Relaxed structures from a DFT study of C on O's site next to La on Hf's site in HfO2 (Pca21); at a 4-fold site of O

They can include metastable forms, forms that only their symmetry keeps from distorting, and reference structures, such as a clean host or a free molecule. Many lattices were held, and may come from another functional. Learned potentials proposed many of the starting structures, and made any amorphous part.

A supercell with the defect (1 C, 31 Hf, 1 La and 63 O atoms, charge -1), relaxed in r2SCAN:
96
Lattice="10.4922 0 0 0 5.0301 10.1176 5.2461 -10.0602 0" pbc="T T T"
Hf 8.055 -1.213 0.007
Hf 5.416 -8.9 0.052
Hf 13.216 -6.226 0.078
Hf 5.169 -3.761 0.191
O 6.616 -0.221 1.242
O 9.228 0.155 1.241
O 11.834 -5.212 1.291
O 9.249 -4.81 1.253
O 1.403 -0.205 1.268
O 3.996 0.208 1.258
O 6.587 -5.287 1.372
O 3.933 -4.885 1.384
O 3.359 -2.217 1.741
O 11.162 -7.909 1.803
O 11.188 -2.859 1.829
O 8.558 -2.168 1.832
O 5.909 -7.979 1.914
O 8.535 -7.176 1.853
O 5.939 -2.854 1.927
O 13.741 -7.185 1.961
Hf 10.295 -6.207 2.528
Hf 7.674 -3.889 2.531
Hf 10.324 -1.172 2.533
Hf 5.056 -1.138 2.54
Hf 7.668 1.149 2.534
Hf 5.06 -6.242 2.568
Hf 12.914 -3.858 2.567
Hf 2.462 1.17 2.552
O 6.472 -5.252 3.834
O 11.7 -5.226 3.796
O 3.83 -4.842 3.829
O 9.093 -4.835 3.784
O 1.241 -0.211 3.797
O 6.465 -0.202 3.77
O 3.86 0.186 3.783
O 9.102 0.2 3.769
O 12.433 -7.899 4.339
O 9.803 -7.185 4.344
O 7.203 -2.887 4.341
O 4.549 -2.161 4.342
O 9.82 -2.155 4.342
O 15.064 -7.191 4.419
O 12.415 -2.854 4.352
O 1.959 2.14 4.384
Hf 5.426 -3.868 5.043
Hf 8.065 -1.188 5.019
Hf 8.049 -6.205 5.062
Hf 13.287 -6.197 5.062
Hf 10.672 -3.854 5.058
Hf 2.83 -1.168 5.109
Hf 5.428 1.188 5.07
Hf 10.702 1.16 5.052
O 6.785 -0.075 6.207
O 6.665 -5.317 6.337
O 11.904 -5.186 6.3
O 9.264 -4.821 6.303
O 14.54 -4.817 6.326
O 11.891 -0.216 6.34
O 9.337 0.167 6.277
O 3.955 0.328 6.297
O 6.02 -3.011 6.775
O 3.269 -2.199 6.85
O 6.014 2.26 6.793
O 11.158 -2.904 6.904
O 8.56 -2.128 6.877
O 0.683 2.134 6.909
O 3.326 2.897 6.918
O 8.583 2.99 6.915
Hf 7.837 1.189 7.438
Hf 10.335 -6.194 7.551
Hf 15.602 -6.17 7.582
Hf 7.702 -3.857 7.552
Hf 12.964 -3.868 7.578
Hf 10.348 -1.178 7.596
Hf 2.459 1.163 7.593
La 5.281 -1.121 7.793
O 11.755 -5.308 8.848
O 9.108 -4.783 8.85
O 9.216 0.239 8.801
O 6.501 -5.171 8.863
O 14.362 -4.819 8.866
O 11.725 -0.214 8.872
O 3.705 0.264 9.025
C 6.656 0.474 9.041
O 7.052 -2.691 9.314
O 12.387 -2.896 9.403
O 9.77 -2.155 9.426
O 1.888 2.217 9.404
O 4.559 2.942 9.387
O 9.776 2.883 9.416
O 7.203 1.873 9.532
O 4.459 -2.183 9.754
Hf 10.662 -3.873 10.092
Hf 8.059 -1.067 10.116
Hf 10.682 1.176 10.096
Hf 2.795 3.896 10.09

A supercell with the defect (1 C, 31 Hf, 1 La and 63 O atoms, charge -1), relaxed in HSE06:
96
Lattice="10.4922 0 0 0 5.0301 10.1176 5.2461 -10.0602 0" pbc="T T T"
Hf 8.058 -6.095 0.004
Hf 8.058 -1.211 0.016
Hf 5.413 -8.894 0.06
Hf 13.218 -6.231 0.083
Hf 5.168 -3.761 0.192
O 6.63 -0.207 1.248
O 9.241 0.143 1.243
O 11.843 -5.205 1.294
O 9.257 -4.819 1.256
O 1.414 -0.195 1.273
O 4.008 0.196 1.264
O 6.597 -5.282 1.385
O 3.943 -4.892 1.387
O 3.365 -2.228 1.732
O 11.17 -7.897 1.793
O 8.544 -7.187 1.844
O 11.196 -2.851 1.819
O 8.566 -2.178 1.819
O 5.917 -7.966 1.899
O 13.753 -7.196 1.946
O 5.948 -2.841 1.907
Hf 10.292 -6.209 2.534
Hf 7.671 -3.884 2.538
Hf 10.325 -1.178 2.54
Hf 5.057 -1.142 2.549
Hf 7.667 1.155 2.544
Hf 5.062 -6.242 2.577
Hf 12.914 -3.858 2.571
Hf 2.461 1.174 2.558
O 6.458 -5.239 3.845
O 11.687 -5.215 3.8
O 3.817 -4.853 3.833
O 9.078 -4.846 3.788
O 1.225 -0.198 3.801
O 6.449 -0.187 3.775
O 3.844 0.174 3.786
O 9.087 0.186 3.772
O 12.423 -7.887 4.329
O 9.793 -7.194 4.334
O 7.192 -2.872 4.324
O 12.405 -2.844 4.339
O 4.539 -2.172 4.329
O 9.81 -2.168 4.33
O 15.055 -7.203 4.406
O 1.948 2.152 4.372
Hf 8.065 -1.193 5.026
Hf 8.046 -6.207 5.071
Hf 13.287 -6.201 5.071
Hf 5.424 -3.862 5.054
Hf 10.672 -3.851 5.065
Hf 2.828 -1.174 5.115
Hf 5.425 1.194 5.078
Hf 10.702 1.164 5.06
O 6.792 -0.07 6.21
O 6.676 -5.306 6.348
O 11.916 -5.177 6.304
O 9.276 -4.83 6.308
O 14.553 -4.827 6.332
O 11.902 -0.208 6.344
O 9.345 0.162 6.282
O 3.964 0.318 6.302
O 6.04 -2.993 6.763
O 3.282 -2.214 6.834
O 6.022 2.27 6.784
O 11.17 -2.893 6.891
O 8.574 -2.138 6.864
O 0.696 2.144 6.896
O 3.337 2.886 6.905
O 8.596 2.976 6.902
Hf 7.839 1.185 7.444
Hf 10.335 -6.198 7.559
Hf 15.603 -6.174 7.59
Hf 12.964 -3.863 7.585
Hf 7.701 -3.85 7.562
Hf 10.35 -1.181 7.604
Hf 2.462 1.166 7.598
La 5.282 -1.116 7.798
O 9.213 0.229 8.805
O 11.744 -5.302 8.854
O 6.49 -5.159 8.87
O 9.098 -4.793 8.857
O 14.349 -4.832 8.869
O 11.72 -0.205 8.875
O 3.701 0.255 9.028
C 6.657 0.483 9.047
O 7.045 -2.679 9.305
O 12.375 -2.886 9.391
O 9.761 -2.165 9.415
O 1.88 2.226 9.393
O 4.548 2.93 9.379
O 9.767 2.873 9.408
O 7.195 1.87 9.516
O 4.444 -2.199 9.726
Hf 10.66 -3.87 10.1
Hf 10.682 1.178 10.102
Hf 2.794 3.892 10.101

A supercell with the defect (1 C, 31 Hf, 1 La and 63 O atoms, charge -1), relaxed in PBEsol:
96
Lattice="10.4922 0 0 0 5.0301 10.1176 5.2461 -10.0602 0" pbc="T T T"
Hf 5.415 -8.902 0.05
Hf 8.054 -1.219 0.006
Hf 13.215 -6.229 0.078
Hf 5.16 -3.758 0.198
O 6.613 -0.224 1.247
O 9.223 0.154 1.243
O 11.833 -5.212 1.297
O 9.25 -4.81 1.257
O 1.402 -0.207 1.271
O 3.993 0.21 1.262
O 6.585 -5.285 1.369
O 3.929 -4.887 1.391
O 3.362 -2.22 1.732
O 11.162 -7.91 1.798
O 8.531 -7.173 1.85
O 11.189 -2.859 1.826
O 8.559 -2.168 1.83
O 5.908 -7.981 1.909
O 5.94 -2.853 1.929
O 13.742 -7.186 1.959
Hf 10.292 -6.208 2.526
Hf 7.672 -3.893 2.527
Hf 10.323 -1.171 2.531
Hf 5.053 -1.135 2.538
Hf 7.666 1.146 2.532
Hf 5.059 -6.242 2.568
Hf 12.912 -3.857 2.567
Hf 2.46 1.169 2.551
O 6.474 -5.254 3.836
O 11.7 -5.227 3.8
O 3.831 -4.841 3.834
O 9.094 -4.833 3.788
O 1.243 -0.213 3.801
O 6.466 -0.205 3.777
O 3.861 0.188 3.79
O 9.103 0.202 3.774
O 12.433 -7.901 4.336
O 9.802 -7.185 4.342
O 7.204 -2.889 4.339
O 4.546 -2.162 4.335
O 9.821 -2.153 4.339
O 15.064 -7.19 4.416
O 12.415 -2.854 4.352
O 1.958 2.14 4.381
Hf 5.429 -3.866 5.041
Hf 8.065 -1.189 5.018
Hf 8.051 -6.203 5.06
Hf 13.287 -6.197 5.061
Hf 10.674 -3.855 5.055
Hf 2.835 -1.167 5.112
Hf 5.43 1.185 5.072
Hf 10.704 1.159 5.05
O 6.782 -0.079 6.216
O 6.664 -5.312 6.34
O 11.904 -5.186 6.304
O 9.263 -4.818 6.306
O 14.541 -4.814 6.331
O 11.892 -0.216 6.346
O 9.338 0.167 6.281
O 3.96 0.326 6.308
O 6.02 -2.998 6.773
O 6.018 2.26 6.791
O 11.163 -2.904 6.901
O 3.279 -2.196 6.851
O 8.564 -2.128 6.873
O 0.686 2.135 6.904
O 3.328 2.898 6.913
O 8.583 2.992 6.911
Hf 7.839 1.187 7.434
Hf 10.335 -6.19 7.546
Hf 7.697 -3.854 7.549
Hf 15.601 -6.17 7.581
Hf 12.966 -3.866 7.576
Hf 10.348 -1.18 7.594
Hf 2.459 1.162 7.592
La 5.285 -1.111 7.805
O 9.211 0.238 8.806
O 11.753 -5.31 8.853
O 6.501 -5.17 8.866
O 9.107 -4.781 8.853
O 14.36 -4.823 8.872
O 11.724 -0.215 8.877
O 3.704 0.262 9.032
C 6.655 0.488 9.045
O 7.047 -2.687 9.307
O 12.386 -2.898 9.399
O 9.768 -2.155 9.423
O 1.886 2.217 9.401
O 4.558 2.942 9.38
O 9.773 2.879 9.41
O 7.2 1.858 9.535
O 4.457 -2.184 9.748
Hf 10.663 -3.877 10.088
Hf 8.059 -1.068 10.11
Hf 10.684 1.174 10.096
Hf 2.797 3.897 10.086

A supercell with the defect (1 C, 31 Hf, 1 La and 63 O atoms, charge -1), relaxed in RPBE:
96
Lattice="10.4922 0 0 0 5.0301 10.1176 5.2461 -10.0602 0" pbc="T T T"
Hf 5.417 -8.901 0.04
Hf 13.217 -6.222 0.068
Hf 5.172 -3.768 0.181
O 9.237 -4.796 1.245
O 6.597 -0.241 1.233
O 3.979 0.227 1.249
O 9.207 0.171 1.232
O 6.569 -5.296 1.348
O 11.82 -5.225 1.283
O 1.387 -0.218 1.257
O 3.916 -4.871 1.377
O 11.144 -7.933 1.823
O 11.171 -2.876 1.848
O 3.339 -2.193 1.762
O 8.54 -2.15 1.848
O 5.891 -8.005 1.941
O 8.513 -7.157 1.869
O 13.718 -7.166 1.982
O 5.92 -2.876 1.952
Hf 10.293 -6.208 2.516
Hf 7.673 -3.895 2.518
Hf 10.322 -1.167 2.521
Hf 5.052 -1.137 2.528
Hf 7.667 1.142 2.522
Hf 2.463 1.166 2.545
Hf 5.055 -6.244 2.555
Hf 12.911 -3.856 2.562
O 6.489 -5.272 3.817
O 11.714 -5.243 3.789
O 3.847 -4.829 3.82
O 9.111 -4.819 3.775
O 1.263 -0.234 3.79
O 6.485 -0.224 3.765
O 3.878 0.202 3.781
O 9.121 0.218 3.761
O 9.82 -7.169 4.359
O 15.08 -7.172 4.439
O 7.223 -2.912 4.364
O 12.435 -2.874 4.378
O 4.566 -2.145 4.36
O 9.838 -2.136 4.358
O 1.979 2.118 4.404
O 7.207 2.137 4.361
Hf 8.052 -6.203 5.049
Hf 5.431 -3.872 5.031
Hf 10.672 -3.858 5.046
Hf 8.065 -1.186 5.008
Hf 10.705 1.155 5.038
Hf 13.287 -6.195 5.052
Hf 2.839 -1.166 5.109
Hf 5.429 1.179 5.061
O 6.766 -0.096 6.209
O 6.649 -5.325 6.32
O 11.888 -5.199 6.292
O 9.249 -4.807 6.294
O 14.522 -4.801 6.316
O 11.879 -0.227 6.333
O 9.325 0.176 6.264
O 3.954 0.334 6.299
O 5.986 -3.023 6.8
O 5.998 2.243 6.806
O 11.143 -2.922 6.925
O 3.263 -2.169 6.886
O 8.54 -2.11 6.895
O 11.157 2.12 6.925
O 3.311 2.914 6.936
O 8.556 3.016 6.945
Hf 7.831 1.191 7.422
Hf 10.336 -6.188 7.54
Hf 7.696 -3.858 7.538
Hf 15.599 -6.167 7.572
Hf 12.966 -3.866 7.567
Hf 10.345 -1.177 7.585
Hf 2.458 1.161 7.584
La 5.287 -1.115 7.796
O 11.771 -5.319 8.839
O 9.118 -4.766 8.839
O 9.221 0.255 8.79
O 6.514 -5.186 8.852
O 14.378 -4.797 8.861
O 11.737 -0.228 8.864
O 3.721 0.272 9.011
C 6.663 0.464 9.031
O 7.062 -2.707 9.325
O 12.41 -2.914 9.425
O 9.785 -2.137 9.444
O 1.904 2.199 9.423
O 9.792 2.901 9.434
O 4.581 2.961 9.405
O 7.214 1.854 9.549
O 4.492 -2.148 9.787
Hf 10.663 -3.875 10.081
Hf 8.053 -1.065 10.1
Hf 10.683 1.173 10.088
Hf 8.052 3.816 10.111
Hf 2.798 3.898 10.078
